Calculations on Pd2Cu7 [P-31m] with MEAM (force field) yield a shear modulus (Hill average) of 47.19 GPa, a Young's modulus (Hill average) of 128.5 GPa, an elastic constant C11 of 232.4 GPa, an elastic constant C12 of 123.4 GPa, an elastic constant C13 of 109.2 GPa and an elastic constant C33 of 247.1 GPa.
With MACE-MPA-0 (machine-learned potential), we obtain for Ga2Al3SbP4 [Cm] a shear modulus (Hill average) of 38.84 GPa, a Young's modulus (Hill average) of 100.5 GPa, a highest zone-centre vibration of the computed cell of 412.0 cm⁻¹, an energy of mixing from Ga2Al3Sb5 and Ga2Al3P5 in the Cm structure of 12.46 meV/atom, a Poisson's ratio (Hill average) of 0.294 and a Vickers hardness (empirical estimate) of 5.865 GPa.
Calculations on AgIn3Sb2Te2 [P-4m2] with DFT (PBEsol) yield a shear modulus (Hill average) of 16.87 GPa, a Young's modulus (Hill average) of 44.79 GPa, an elastic constant C11 of 70.21 GPa, an elastic constant C12 of 24.26 GPa and an elastic constant C13 of 36.10 GPa.
With MACE-MPA-0 (machine-learned potential), we obtain for Y6In3O2 [I4/mmm] a shear modulus (Hill average) of 29.73 GPa, a Young's modulus (Hill average) of 75.92 GPa, an elastic constant C11 of 91.22 GPa, an elastic constant C12 of 46.77 GPa, an elastic constant C13 of 31.59 GPa and an elastic constant C33 of 107.7 GPa.
With SevenNet-0 (machine-learned potential), we obtain for Hf3Ru2Ni [P4/mmm] a shear modulus (Hill average) of 18.20 GPa, a Young's modulus (Hill average) of 52.75 GPa, an elastic constant C11 of 187.5 GPa, an elastic constant C12 of 158.3 GPa, an elastic constant C13 of 165.6 GPa and an elastic constant C33 of 190.3 GPa.
Calculations on MnRh3Ga2 [P-3m1] with SevenNet-0 (machine-learned potential) yield a shear modulus (Hill average) of 26.87 GPa, a Young's modulus (Hill average) of 76.73 GPa, an elastic constant C11 of 236.1 GPa, an elastic constant C12 of 170.5 GPa, an elastic constant C13 of 130.9 GPa and an elastic constant C33 of 262.9 GPa.
Calculations on Cs2Cd2SnTe4 [C2/m] with SevenNet-l3i5 (machine-learned potential) yield a shear modulus (Hill average) of 6.73 GPa, a Young's modulus (Hill average) of 17.38 GPa, a Poisson's ratio (Hill average) of 0.292, a longitudinal speed of sound in a polycrystal of 2.114 km/s, a transverse speed of sound in a polycrystal of 1.146 km/s and an elastic Debye temperature of 111.0 K.
With MACE-MPA-0 (machine-learned potential), we obtain for PtNiZn3 [C2/c] a shear modulus (Hill average) of 49.36 GPa, a Young's modulus (Hill average) of 132.2 GPa, a Poisson's ratio (Hill average) of 0.339, a longitudinal speed of sound in a polycrystal of 4.289 km/s, a transverse speed of sound in a polycrystal of 2.117 km/s and an elastic Debye temperature of 296.7 K.
With MACE-MPA-0 (machine-learned potential), we obtain for Cd3ZnSTe3 [R3m] a shear modulus (Hill average) of 14.78 GPa, a Young's modulus (Hill average) of 39.44 GPa, an elastic constant C11 of 63.30 GPa, an elastic constant C12 of 28.98 GPa, an elastic constant C13 of 25.04 GPa and an elastic constant C33 of 72.81 GPa.
Calculations on Sr4Ca2Pt3Li3 [P1] with PET-OMat-S (machine-learned potential) yield a shear modulus (Hill average) of 12.00 GPa, a Young's modulus (Hill average) of 30.02 GPa, a highest zone-centre vibration of the computed cell of 409.4 cm⁻¹, an energy of mixing from Sr2PtLi and Ca2PtLi in the R3m structure of 2.982 meV/atom, a Poisson's ratio (Hill average) of 0.251 and a longitudinal speed of sound in a polycrystal of 2.803 km/s.
With vdW-DF2, we obtain for NaMg2AlS4 [I-42m] a shear modulus (Hill average) of 19.09 GPa, a Young's modulus (Hill average) of 50.65 GPa, an elastic constant C11 of 72.99 GPa, an elastic constant C12 of 38.29 GPa, an elastic constant C13 of 42.61 GPa and an elastic constant C33 of 52.01 GPa.
With DFT (PBEsol), we obtain for MoO3 [P4/nmm] a shear modulus (Hill average) of 76.72 GPa, a Young's modulus (Hill average) of 190.0 GPa, an elastic constant C11 of 291.9 GPa, an elastic constant C12 of 158.4 GPa, an elastic constant C13 of 63.96 GPa and an elastic constant C44 of 45.75 GPa.
Calculations on Co4CuPt3Ni6 [P1] with MACE-MPA-0 (machine-learned potential) yield a shear modulus (Hill average) of 93.25 GPa, a Young's modulus (Hill average) of 243.1 GPa, a highest zone-centre vibration of the computed cell of 250.8 cm⁻¹, an energy of mixing from Co2Pt2Ni3 and Co2Cu2Ni3 in the C2/m structure of -0.842 meV/atom, a Poisson's ratio (Hill average) of 0.304 and a longitudinal speed of sound in a polycrystal of 5.245 km/s.
Calculations on Pb4SnSe3TeS [Pm] with PET-OMAD-S (machine-learned potential) yield a shear modulus (Hill average) of 17.17 GPa, a Young's modulus (Hill average) of 44.61 GPa, a highest zone-centre vibration of the computed cell of 183.5 cm⁻¹, an energy of mixing from Pb4SnSe3Te2 and Pb4SnSe3S2 in the R3m structure of 16.38 meV/atom, a Poisson's ratio (Hill average) of 0.299 and a longitudinal speed of sound in a polycrystal of 2.773 km/s.
Calculations on Mo4Co3NiGe4 [Pm] with PET-OMat-S (machine-learned potential) yield a shear modulus (Hill average) of 89.31 GPa, a Young's modulus (Hill average) of 234.6 GPa, a highest zone-centre vibration of the computed cell of 308.4 cm⁻¹, an energy of mixing from MoCoGe and MoNiGe in the Pnma structure of 0.717 meV/atom, a Poisson's ratio (Hill average) of 0.313 and a longitudinal speed of sound in a polycrystal of 5.935 km/s.
Calculations on Li2SrAg2P2 [R-3m] with PET-MAD-S 1.6 (machine-learned potential) yield a shear modulus (Hill average) of 34.68 GPa, a Young's modulus (Hill average) of 86.21 GPa, an elastic constant C11 of 130.7 GPa, an elastic constant C12 of 45.83 GPa, an elastic constant C13 of 16.47 GPa and an elastic constant C33 of 97.16 GPa.
With PET-OMat-S (machine-learned potential), we obtain for FeCo3N4 [P-43m] a shear modulus (Hill average) of 39.46 GPa, a Young's modulus (Hill average) of 112.5 GPa, a highest zone-centre vibration of the computed cell of 633.9 cm⁻¹, a Poisson's ratio (Hill average) of 0.426, a longitudinal speed of sound in a polycrystal of 6.986 km/s and a transverse speed of sound in a polycrystal of 2.507 km/s.
Calculations on Fe5Pt3PdNi [P4mm] with EAM (force field) yield a shear modulus (Hill average) of 50.69 GPa, a Young's modulus (Hill average) of 139.3 GPa, an elastic constant C11 of 281.0 GPa, an elastic constant C12 of 128.6 GPa, an elastic constant C13 of 174.6 GPa and an elastic constant C33 of 181.5 GPa.
With LC-ωPBE, we obtain for RbScPo2 [R-3m] a shear modulus (Hill average) of 19.09 GPa, a Young's modulus (Hill average) of 47.69 GPa, a Poisson's ratio (Hill average) of 0.249, a longitudinal speed of sound in a polycrystal of 2.995 km/s, a transverse speed of sound in a polycrystal of 1.731 km/s and an elastic Debye temperature of 173.7 K.
Calculations on Ca6TiO8 [Fm-3m] with SevenNet-l3i5 (machine-learned potential) yield a shear modulus (Hill average) of 65.79 GPa, a Young's modulus (Hill average) of 161.8 GPa, an elastic constant C11 of 187.2 GPa, an elastic constant C12 of 56.13 GPa, an elastic constant C44 of 65.95 GPa and a Poisson's ratio (Hill average) of 0.230.
Calculations on Hf3ZrNi4Au2 [Amm2] with PET-OMat-S (machine-learned potential) yield a shear modulus (Hill average) of 60.77 GPa, a Young's modulus (Hill average) of 161.8 GPa, a highest zone-centre vibration of the computed cell of 256.7 cm⁻¹, an energy of mixing from Hf2Ni2Au and Zr2Ni2Au in the P4/mbm structure of 1.225 meV/atom, a Poisson's ratio (Hill average) of 0.331 and a longitudinal speed of sound in a polycrystal of 4.326 km/s.
With DFT (PBEsol), we obtain for CsRbLiCdF6 [F-43m] a shear modulus (Hill average) of 16.85 GPa, a Young's modulus (Hill average) of 44.52 GPa, a highest zone-centre vibration of the computed cell of 363.5 cm⁻¹, a Poisson's ratio (Hill average) of 0.321, a longitudinal speed of sound in a polycrystal of 3.631 km/s and a transverse speed of sound in a polycrystal of 1.866 km/s.
Calculations on Bi4SeS2Te3 [Pm] with PET-MAD-S 1.6+D3(BJ) (machine-learned potential) yield a shear modulus (Hill average) of 18.17 GPa, a Young's modulus (Hill average) of 45.57 GPa, a highest zone-centre vibration of the computed cell of 238.1 cm⁻¹, an energy of mixing from Bi4Se3Te3 and Bi4S3Te3 in the R3m structure of 0.751 meV/atom and a Poisson's ratio (Hill average) of 0.254.
With DFT (PBEsol), we obtain for K2PtI3Br [Amm2] a shear modulus (Hill average) of 5.61 GPa, a Young's modulus (Hill average) of 14.27 GPa, a highest zone-centre vibration of the computed cell of 210.7 cm⁻¹, an energy of mixing from K2PtBr4 and K2PtI4 in the P4/mmm structure of 1.262 meV/atom, a Poisson's ratio (Hill average) of 0.271 and a longitudinal speed of sound in a polycrystal of 1.996 km/s.